{"compound": "NbPdZn2", "space_group": "P4/mmm", "method": "HSE06", "lowest Γ-point phonon frequency excluding acoustic modes (imaginary reported as negative) [cm^-1]": 122.3}
{"compound": "AuSn2", "space_group": "Pnnm", "system": "+1.5% biaxial strain in the (010) plane", "method": "r2SCAN", "lowest Γ-point phonon frequency excluding acoustic modes (imaginary reported as negative) [cm^-1]": 47.41}
{"compound": "Na2H2ClF3", "space_group": "Pm", "system": "+3% biaxial strain in the (001) plane", "method": "HSE06", "lowest Γ-point phonon frequency excluding acoustic modes (imaginary reported as negative) [cm^-1]": 60.61}
{"compound": "In2AlN3", "space_group": "P-3m1", "system": "at 3 GPa", "method": "PBEsol", "lowest Γ-point phonon frequency excluding acoustic modes (imaginary reported as negative) [cm^-1]": 116.8, "mean phonon thermal conductivity κph at a temperature of 300 K [W m⁻¹ K⁻¹]": 9.859, "phonon thermal conductivity κph in the plane normal to c at room temperature [W m⁻¹ K⁻¹]": 9.465, "κL,c(300 K) [W m⁻¹ K⁻¹]": 10.65, "mean phonon thermal conductivity κph at room temperature, excluding phonon-isotope scattering [W m⁻¹ K⁻¹]": 9.868}
{"compound": "tungstenite (tungsten disulphide)", "space_group": "P63/mmc", "system": "+2.25% shear strain between [0001] and [1-100]", "method": "optB88-vdW", "lowest Γ-point phonon frequency excluding acoustic modes (imaginary reported as negative) [cm^-1]": 23.96}
{"compound": "Ni2Al", "space_group": "Cmc21", "method": "PBEsol", "lowest Γ-point phonon frequency excluding acoustic modes (imaginary reported as negative) [cm^-1]": 83.07}
{"compound": "BaGd2O3", "space_group": "P-3m1", "method": "r2SCAN", "remark": "not the ground state", "lowest Γ-point phonon frequency excluding acoustic modes (imaginary reported as negative) [cm^-1]": 82.13}
{"compound": "Mg2Mn2SeTe3", "space_group": "P-4m2", "system": "on the lattice of Mg2Zn2SeTe3", "method": "r2SCAN", "lowest Γ-point phonon frequency excluding acoustic modes (imaginary reported as negative) [cm^-1]": 37.20}
{"compound": "Ag5Ge", "space_group": "C2/m", "method": "PET-OMat-S (machine-learned potential)", "lowest Γ-point phonon frequency excluding acoustic modes (imaginary reported as negative) [cm^-1]": 57.89}
{"compound": "ScTiCu4In2", "space_group": "P4/mmm", "method": "HSE06", "lowest Γ-point phonon frequency excluding acoustic modes (imaginary reported as negative) [cm^-1]": 60.00}
{"compound": "CuAuGaBO4", "space_group": "I-4", "method": "HSE06", "lowest Γ-point phonon frequency excluding acoustic modes (imaginary reported as negative) [cm^-1]": -36.22}
{"compound": "TiCo2Al3", "space_group": "P4/mmm", "method": "PBEsol", "lowest Γ-point phonon frequency excluding acoustic modes (imaginary reported as negative) [cm^-1]": 156.4, "phonon contribution to the basal-plane electrical resistivity at room temperature [μΩ cm]": 13.14, "phonon-induced electrical resistivity in the c direction at room temperature [μΩ cm]": 16.50, "electron-phonon coupling strength λ": 0.176, "conduction-electron mean free path at room temperature [nm]": 12.71}
{"compound": "Cs2Rb2OIBr", "space_group": "I4mm", "method": "PBEsol", "lowest Γ-point phonon frequency excluding acoustic modes (imaginary reported as negative) [cm^-1]": 29.37}
{"compound": "Mo2SSe2Te", "space_group": "Pm", "system": "+2% biaxial strain in the (001) plane", "method": "r²SCAN+D3(BJ)", "lowest Γ-point phonon frequency excluding acoustic modes (imaginary reported as negative) [cm^-1]": 102.6}
{"compound": "hexagonal cadmium(II) sulfide", "system": "-1.5% uniaxial strain along [1-100]", "method": "HSE06", "lowest Γ-point phonon frequency excluding acoustic modes (imaginary reported as negative) [cm^-1]": 44.94}
{"compound": "Al3B2P3As2", "space_group": "R3m", "method": "HSEsol", "lowest Γ-point phonon frequency excluding acoustic modes (imaginary reported as negative) [cm^-1]": 67.28}
{"compound": "Cu2CdSiSeTe3", "space_group": "Cm", "system": "-1% uniaxial strain along [100]", "method": "HSE06", "lowest Γ-point phonon frequency excluding acoustic modes (imaginary reported as negative) [cm^-1]": 45.91}
{"compound": "CsI2", "space_group": "C2/m", "method": "PBE0", "lowest Γ-point phonon frequency excluding acoustic modes (imaginary reported as negative) [cm^-1]": 11.64}
{"compound": "Mg2Cd2ZnTe5", "space_group": "Imm2", "method": "r2SCAN", "lowest Γ-point phonon frequency excluding acoustic modes (imaginary reported as negative) [cm^-1]": 30.17, "mean phonon thermal conductivity κph at a temperature of 300 K [W m⁻¹ K⁻¹]": 4.855, "mean phonon thermal conductivity κph at room temperature, excluding phonon-isotope scattering [W m⁻¹ K⁻¹]": 4.968}
{"compound": "Ca2HfTiSb4", "space_group": "P2/m", "method": "r2SCAN", "lowest Γ-point phonon frequency excluding acoustic modes (imaginary reported as negative) [cm^-1]": 61.49}
{"compound": "Sc4In2YN7", "space_group": "R3m", "method": "PET-MAD-S 1.6+D3(BJ) (machine-learned potential)", "lowest Γ-point phonon frequency excluding acoustic modes (imaginary reported as negative) [cm^-1]": 71.44, "mean phonon thermal conductivity κph at a temperature of 300 K [W m⁻¹ K⁻¹]": 11.18, "phonon thermal conductivity κph in the plane normal to c at room temperature [W m⁻¹ K⁻¹]": 12.67, "κL,c(300 K) [W m⁻¹ K⁻¹]": 8.191, "mean phonon thermal conductivity κph at room temperature, excluding phonon-isotope scattering [W m⁻¹ K⁻¹]": 11.19}
{"compound": "MgGeP2", "space_group": "I-42d", "method": "PBEsol+D3(BJ)", "lowest Γ-point phonon frequency excluding acoustic modes (imaginary reported as negative) [cm^-1]": 92.16}
{"compound": "antiperovskite Ba3SnO", "space_group": "Pm-3m", "method": "PBEsol", "lowest Γ-point phonon frequency excluding acoustic modes (imaginary reported as negative) [cm^-1]": 39.25}
{"compound": "Sn2Ge3C", "space_group": "P3m1", "method": "r2SCAN", "lowest Γ-point phonon frequency excluding acoustic modes (imaginary reported as negative) [cm^-1]": 46.83}